First-principles data

compound & system & functional & remark & b(⁹¹Zr) (axial hf coupling, A∥ = a + 2b) [MHz] \\
\hline
m-ZrO$_{2}$ & Ti incorporated on the Zr sublattice paired with the O self-interstitial, charge -1, spin 1/2, about C1 symmetry, nucleus: Zr with 7 O at 2.06 to 2.28 Å, 3.2 Å from the atom with the most spin & DD-PBE0 on HSE06 geometries & this charge is never the stable one; the isotropic part lacks core polarization & 0.23 \\